Computed values

According to r2SCAN, Sc2MgSe4 in P21/c has a density ρ of 4.39 g cm⁻³, an energy above the lowest-energy combination of other phases of 70 meV/atom and a cohesive energy of 4.60 eV/atom.
According to r2SCAN+rVV10, Cs6SiTeF8 in Fm-3m has a density ρ of 4.65 g cm⁻³, an energy above the lowest-energy combination of other phases of 10 meV/atom and a cohesive energy of 4.13 eV/atom.
According to r2SCAN, MnP-type VS (no spin) has a density ρ of 5.10 g cm⁻³, a cohesive energy of 4.85 eV/atom and a total DOS at the Fermi energy of 0.897 per eV per atom. Experiment gives VS (phase not stated) a density of 4.89 g/cm³.
At the r2SCAN level, Ti8ScN9 in I4/mmm shows a density ρ of 5.29 g cm⁻³, an energy above the lowest-energy combination of other phases of 10 meV/atom, a cohesive energy of 6.66 eV/atom and a total DOS at the Fermi energy of 0.38 per eV per atom.